According to PBE+D3(BJ), a neutral Ga antisite on the Al site (Ga_Al) (site 2 of 4) in ordered Al0.8Ga0.2N [R3m] (supercell size: 40 atoms, reference: pure elements) (remark: doubtful: it includes the strain energy of another functional's geometry) has an E_f of 1.91 eV.
According to rev-vdW-DF2, a neutral S vacancy (V_S) (next to 2 Pt and 1 Sn) in SnPtSSe3 [Pm] (supercell size: 24 atoms, reference: pure elements) has an E_f of 2.00 eV.
At the PET-OMat-S (machine-learned potential) level, a neutral Fe vacancy (V_Fe) in FeCo2Ni [I-4m2] (supercell size: 32 atoms, reference: pure elements) shows an E_f of 1.93 eV.
According to MACE-MPA-0 (machine-learned potential), a neutral Cl antisite on the C site (Cl_C) in BaHfCCl [R3m] (supercell size: 28 atoms, reference: pure elements) has an E_f of -1.17 eV.
According to MACE-MPA-0 (machine-learned potential), the neutral S self-interstitial (S_i) in ordered GaTe0.25Se0.5S0.25 [P3m1] (supercell size: 32 atoms, reference: pure elements) (remark: doubtful: it includes the strain energy of another functional's geometry) has an E_f of 1.44 eV.
At the LAK level, the neutral N self-interstitial (N_i) in rock-salt titanium mononitride [Fm-3m] (supercell of 32 atoms, under nitrogen-rich conditions) (remark: doubtful: it includes the strain energy of another functional's geometry) shows an E_f of 5.18 eV.
According to r²SCAN+rVV10, a neutral Al antisite on the vanadium site (Al_V) (site 1 of 3) in TiV3Al2C2 [P3m1] (supercell size: 32 atoms, reference: pure elements) has an E_f of 1.69 eV.
At the WC level, a neutral In vacancy (V_In) in In2AlAs3 [I-4m2] (supercell size: 30 atoms, reference: pure elements) (remark: doubtful: it includes the strain energy of another functional's geometry) shows an E_f of 3.36 eV.
According to SevenNet-l3i5 (machine-learned potential), the neutral Al self-interstitial (Al_i) in In2AlN3 [Cmc21] (supercell size: 36 atoms, reference: pure elements) has an E_f of 3.91 eV.
At the PET-OMat-S (machine-learned potential) level, a neutral Si vacancy (site 11 of 11) in GeSi11 [Cm] (36-atom cell, Ge-rich) shows an E_f of 3.58 eV.
At the DFT-PBEsol level, a neutral Al vacancy in zinc-blende AlP [F-43m] (54-atom cell, P-rich) (remark: doubtful) shows an E_f of 3.84 eV.
At the MACE-MPA-0 (machine-learned potential) level, neutral O at an interstitial site (O_i) in Zr4C3N [R-3m] (supercell size: 32 atoms, reference: pure elements) shows an E_f of 0.09 eV.